{"formula": "α-cristobalite SiO2(101) with 4.9 single silanols per nm²", "case": "band of the O-C stretch of CH3 bonded to O (mixed with the Hf-O stretch of O bonded to C and Hf; the highest in wavenumber of 3 such; one mode per cell) at the reacting site before the step O-Hf(OMe)3* → O-HfH(OMe)2* + H2C=O (earlier: Hf(OMe)4 monomer binds at O-H and loses OMe as MeOH), 1.6 nm² cell", "xc": "rev-vdW-DF2", "remark": "not checked against measurements", "infrared intensity (per cell, field normal to the surface) [km/mol]": 150}